Calculated properties

Formula  Symmetry  observed  Functional  Result
orthorhombic ZrTaSi4  F222  -  r²SCAN  D_calc 6.92 g/cm3; decomposition energy (negative if stable) 82 meV per atom; cohesion energy 5.85 eV atom⁻¹; DOS at the Fermi level 0.19 per eV per atom
tetragonal LiAgAl2S4  I-4  -  r²SCAN  D_calc 3.00 g/cm3; decomposition energy (negative if stable) 0 meV per atom; cohesion energy 4.13 eV atom⁻¹
orthorhombic Ti5NbN4  Pmmm  -  r²SCAN  D_calc 5.60 g/cm3; decomposition energy (negative if stable) 58 meV per atom; cohesion energy 6.48 eV atom⁻¹; DOS at the Fermi level 0.55 per eV per atom
orthorhombic Hg4P2Se3  P222_1  -  r²SCAN  D_calc 7.57 g/cm3; decomposition energy (negative if stable) 51 meV per atom; cohesion energy 1.93 eV atom⁻¹
orthorhombic Co7Ge  Pmm2  -  r²SCAN  D_calc 9.15 g/cm3; decomposition energy (negative if stable) 54 meV per atom; cohesion energy 4.59 eV atom⁻¹; DOS at the Fermi level 0.66 per eV per atom
cubic Ti6AlGeN2  Fm-3m  -  r²SCAN  D_calc 4.97 g/cm3; decomposition energy (negative if stable) 155 meV per atom; cohesion energy 5.53 eV atom⁻¹; DOS at the Fermi level 0.81 per eV per atom
monoclinic Bi3Ga5O12  Pm  -  r²SCAN  D_calc 7.34 g/cm3; decomposition energy (negative if stable) 20 meV per atom; cohesion energy 4.54 eV atom⁻¹
tetragonal Cu8Si  I4/mmm  -  r²SCAN  D_calc 8.60 g/cm3; decomposition energy (negative if stable) 16 meV per atom; cohesion energy 4.01 eV atom⁻¹; DOS at the Fermi level 0.28 per eV per atom
Mn2C  I41/amd  -  r²SCAN  D_calc 5.83 g/cm3; decomposition energy (negative if stable) 74 meV per atom; cohesion energy 4.69 eV atom⁻¹; DOS at the Fermi level 0.16 per eV per atom
triclinic LiCaAlN2  P-1  -  r²SCAN  D_calc 2.98 g/cm3; decomposition energy (negative if stable) 16 meV per atom; cohesion energy 4.58 eV atom⁻¹
Rb7Mo3O13  P-1  -  r2SCAN+U  D_calc 3.72 g/cm3; decomposition energy (negative if stable) 38 meV per atom
K3BP2  P4/mbm  K3BP2 (monoclinic): density 1.802 g/cm³ (single crystal, X-ray density)  r²SCAN  D_calc 1.73 g/cm3; decomposition energy (negative if stable) 41 meV per atom; cohesion energy 3.09 eV atom⁻¹